First-principles data

Crystal	Space group	System	Functional	Result
Ba3CaO4	#221	-	LDA	calculated energy band gap 1.7 eV
WB4	#194	(10-10)-oriented surface, film thickness 7.6 Å	r²SCAN	average distance from each atom to its closest neighbor 1.798 Å; distance between the top and bottom atomic planes of the slab 5.793 Å; shortest interatomic distance d_min 1.651 Å
ZrIr2In	#123	point defect Ta_{Zr}, site fraction 1/8	PBEsol	energy of substitution 1.4 eV
GaAl4BP6	Cm	-	HSE06	lattice parameter along the a axis 19.61 Å; b 3.729 Å; c 6.177 Å; ρ 2.753 g/cm^3; average distance from each atom to its closest neighbor 2.233 Å; cell angle beta (conventional cell) 90.08 °